Calculated properties

CH3NH2 on Al-terminated Al3Ta(110) by detailed balance with unit sticking on rev-vdW-DF2 (remark: this method missed its lab check on binding energies) => log10 k_des(200 °C) in s⁻¹ 5.8, log10 k_des(300 °C) in s⁻¹ 7.6, log10 k_des(400 °C) in s⁻¹ 8.8
amorphous InGaZnO4 of low density (5.53 g/cm³), Ga atom (bonded to 5 O; 3.93 Å from the defect) at an O vacancy (charge +2; the missing O was bonded to 2 In and 1 Ga; nearest metals In at 2.4 Å, In at 2.5 Å, Ga at 2.9 Å, Ga at 3.0 Å and Zn at 3.1 Å) by HSE06 on r²SCAN geometries (remark: such values missed their lab check; a learned potential made the glass) => NQCC C_Q for Ga-71 20.6 MHz
formation of the TiCl(NH2)2⁺/Cl⁻ ion pair in electron collisions with free TiCl2(NH2)2 molecules by PBE0-D3(BJ)//ωB97X-D3(BJ) (remark: not checked against measurements) => thermodynamic threshold (T = 0 K) 7.90 eV
polar orthorhombic (Pca21) ZrO2 with S on 6.25% of the anion sites, stress-free, Zr32O60S4 cell, single domain, axis 1 the long one and 3 along the polarization as counted from fluorite by r²SCAN+rVV10 (remark: not checked against measurements) => second-order elastic constant C11 346 GPa, second-order elastic constant C22 321 GPa, second-order elastic constant C33 315 GPa, second-order elastic constant C23 122 GPa, second-order elastic constant C13 104 GPa, second-order elastic constant C12 165 GPa
zinc-blende boron phosphide, Be-on-B substitution, charge -1, no free-carrier scattering, 1e20 defects/cm³ by PBEsol (partly with r²SCAN force constants) + T-matrix and Boltzmann transport (remark: the same calculation in r2SCAN missed its lab check on dopants that give free carriers) => reduction in lattice thermal conductivity at 300 K 30 %, additional thermal resistivity at 300 K 0.88 m K/kW
unsupported 6-cation-layer (111) slab cleaved from ferroelectric o-ZrO2 (Pca21), polar axis c, bare by r²SCAN+rVV10 (remark: not checked against measurements; the k-mesh can miss a band edge) => surface ionization energy at the positive end of the polarization 5.34 eV, ionization energy (IE) at the face with negative polarization charge 7.17 eV, χ (P⁺ surface) 2.84 eV, electron affinity (negative polarization face) 4.67 eV, calculated electronic band gap (counting any surface states) 2.5 eV
In-Ga-Zn oxide (amorphous, 2:1:1 metal atomic ratio), In atom (bonded to 6 O; 3.95 Å from the defect) at an O vacancy holding one H (charge +1; as H on metal; the missing O was bonded to 2 Ga and 1 Zn; nearest metals Ga at 1.8 Å, Zn at 1.9 Å, Ga at 2.6 Å, Ga at 2.7 Å and Ga at 3.7 Å) by LAK on r²SCAN geometries (remark: such values missed their lab check, which had only other elements; a learned potential made the glass) => indium-115 quadrupolar coupling C_Q -133 MHz
AlMe2Cl adsorbed on bare β-Ga2O3(010), coverage 0.73 per nm², reacted: split into AlCH3Cl (on Ga and O) and CH3 (on Ga), 1 Al-C bond opened by rev-vdW-DF2//r²SCAN+rVV10 (remark: not checked against measurements; counts from the monomer, though the vapour can be largely dimers; the surface is metastable, as it has a lower form; other products may be lower) => adsorption energy of the reacted state relative to the gas-phase molecule (negative if exothermic) -4.68 eV